* amorphous SiO2 with 4.1 OH per nm², reaction [C2F3O2]* + Ru(EtCp)2 → EtCp* + [C2F3O2]Ru(EtCp) (Ru(EtCp)2 = bis(ethylcyclopentadienyl)ruthenium) at a full inhibitor layer of CF3COOH (bound by CF3COOH + OH* → C2O2F3* + H2O; 3.4 per nm²), 1.45 nm² cell: r2SCAN+rVV10 (remark: not checked against measurements; crowded by its periodic images; from a constrained structure, not a true saddle; one patch of a glass that a learned potential made; the slab has a lower form) activation barrier (from the adsorbed state) 3.28 eV
* Si(100)-(2×1), with one Cl on each dimer atom, etch step (*Si)2(*SiCl)Si• + BCl3(g) → (*Si)2(*SiCl)SiCl + BCl2(g) (the dangling bond taking Cl from BCl3), 1.18 nm² cell: HSE06-D3(BJ)//r2SCAN+rVV10 with a CCSD(T) cluster correction (remark: this method missed its lab check on barriers; semilocal DFT tends to lower or remove radicals' barriers) activation barrier (from the adsorbed state) 1.24 eV, transition-state energy (relative to the separated reactants) 0.91 eV, reverse barrier (from the adsorbed products) 0.24 eV, overall barrier (largest rise from any state to a later one, desorption included) 1.24 eV
* uncovered monoclinic HfO₂ (001), etch step CCl4(g) → CCl3 (near the surface, with no covalent bond to it) + Cl (on 2 Hf), where the CCl3 is held as a cation (CCl4 breaking its C-Cl bond), surface unit cell of 1.06 nm²: rev-vdW-DF2//r2SCAN+rVV10 (remark: not checked against measurements; the surface is metastable, as it has a lower form) activation barrier (from the adsorbed state) 0.51 eV, transition-state energy (relative to the separated reactants) 0.01 eV, overall barrier (largest rise from any state to a later one) 0.52 eV
* TiN(111), with a full layer of NH in the places of the next N, etch step *NH + HBr(g) → Br (held as an anion, near the surface but with no covalent bond to it) + *NH-H (HBr splitting its H-Br bond), surface unit cell of 0.93 nm²: r2SCAN+rVV10 (remark: not checked against measurements; no saddle was found) activation barrier (from the start of the path) 0.00 eV